DFT results

Formula, Symmetry, Theory, Result
Ag3CaBa2Sb4, P-4m2, r2SCAN+rVV10, Ba-5d N(EF) per eV per Ba atom 0.071; Ca-3d N(EF) per eV per Ca atom 0.023; Ag-4d N(EF) per eV per Ag atom 0.032; Sb-5s N(EF) per eV per Sb atom 0.020; Sb-5p N(EF) per eV per Sb atom 0.19
HfZr3Ni2, Fmm2, r²SCAN, Hf-5d N(EF) per eV per Hf atom 0.93; Zr-4d N(EF) per eV per Zr atom 0.86; Ni-3d N(EF) per eV per Ni atom 0.34
La2Pt2Au3, C2/m, r²SCAN, La-5d N(EF) per eV per La atom 0.51; La-4f N(EF) per eV per La atom 0.064; Pt-5d N(EF) per eV per Pt atom 0.19; Au-5d N(EF) per eV per Au atom 0.054
Sn2GaPd4Sr, R-3m, r²SCAN, Sr-4d N(EF) per eV per Sr atom 0.40; Pd-4d N(EF) per eV per Pd atom 0.26; Ga-4s N(EF) per eV per Ga atom 0.060; Ga-4p N(EF) per eV per Ga atom 0.30; Sn-5s N(EF) per eV per Sn atom 0.062; Sn-5p N(EF) per eV per Sn atom 0.56
La2Ag2Al3, C2/m, r²SCAN, La-5d N(EF) per eV per La atom 0.85; La-4f N(EF) per eV per La atom 0.085; Ag-4d N(EF) per eV per Ag atom 0.067; Al-3p N(EF) per eV per Al atom 0.47
V2ZrB6, P6/mmm, r²SCAN, Zr-4d N(EF) per eV per Zr atom 0.26; V-3d N(EF) per eV per V atom 1.40; B-2p N(EF) per eV per B atom 0.079
CuPd3Ba2, R-3m, r²SCAN, Ba-5d N(EF) per eV per Ba atom 0.55; Pd-4d N(EF) per eV per Pd atom 0.16; Cu-3d N(EF) per eV per Cu atom 0.096
In5MgSc2, Pbam, r²SCAN, Sc-3d N(EF) per eV per Sc atom 0.72; In-5s N(EF) per eV per In atom 0.056; In-5p N(EF) per eV per In atom 0.21
GaZnLi3, P2_1/m, r²SCAN, Zn-3d N(EF) per eV per Zn atom 0.005; Ga-4s N(EF) per eV per Ga atom 0.037; Ga-4p N(EF) per eV per Ga atom 0.42
Co2CaB2N, I4/mmm, r²SCAN, Ca-3d N(EF) per eV per Ca atom 0.089; Co-3d N(EF) per eV per Co atom 0.96; B-2p N(EF) per eV per B atom 0.063; N-2p N(EF) per eV per N atom 0.052
Zr5Mn7, P-1, r²SCAN, Zr-4d N(EF) per eV per Zr atom 0.91; Mn-3d N(EF) per eV per Mn atom 0.54
PtPd3Ni2, C2/m, r²SCAN, Ni-3d N(EF) per eV per Ni atom 0.83; Pd-4d N(EF) per eV per Pd atom 0.62; Pt-5d N(EF) per eV per Pt atom 0.57